Simulation summary

In$_2$AlN$_3$ (space group P-3m1, no. 164); CHGNet 0.3.0 (machine-learned potential); atomic volume 11.5 Å3/atom
TiWNi$_2$Zn$_2$ (space group P-3m1, no. 164); HSE; elastic constant C$_{33}$ 396.7 GPa; elastic constant C$_{44}$ 54.33 GPa; ν (Hill average) 0.297; speed of sound (longitudinal, polycrystalline) 5.378 km s⁻¹; S-wave velocity of the polycrystalline material 2.891 km s⁻¹; Debye temperature from elastic constants 408.1 K
ScCu$_4$Cd (space group F-43m, no. 216), in the ScCu$_4$In lattice; r²SCAN; frequency of the lowest Γ-point optical mode (negative values denote imaginary frequencies) 114.1 1/cm
delafossite PdCoO$_2$, under biaxial strain of +0.8% in the (10-10) plane; HSEsol+SOC; density of electronic states g(E) within roughly 0.2 eV on either side of the Fermi level 0.075 states/eV per atom; strain energy 2.313 meV per atom; avg. in-plane stress (+ = tension) 4.636 GPa
Ti$_4$S$_2$Se$_5$Te (space group P3m1, no. 156); HSE06+D3(BJ) (remark: doubtful: it includes the strain energy of another functional's geometry); formation enthalpy -1.28 eV/atom
TaRu5Si4 (space group P4/mmm), +0.75% biaxial strain in the (110) plane; SevenNet-0 (machine-learned potential); strain energy 1.275 meV per atom; avg. in-plane stress (+ = tension) 2.007 GPa
SnSi$_4$O$_9$ (space group C2, no. 5); r2SCAN+rVV10; formation enthalpy -2.73 eV/atom
wolframite-type ZnWO$_4$; HSE; computed minimum direct energy gap 4.443 eV